Calculated properties

GaAl3PSb3 (space group Amm2) | MACE-MPA-0 (machine-learned potential) | Voigt–Reuss–Hill shear modulus 27.85 GPa | isotropic Young's modulus in the Voigt–Reuss–Hill (VRH) scheme 71.81 GPa | ν_VRH 0.289 | Vickers hardness predicted by an empirical model 4.206 GPa
Au4Er (space group I4/m, #87) | DFT (PBEsol) | density of states within about 0.2 eV of the Fermi energy 1.643 states/eV per atom | near-EF spin polarization -81.64 % | maximum site-projected spin moment 2.579 Bohr magnetons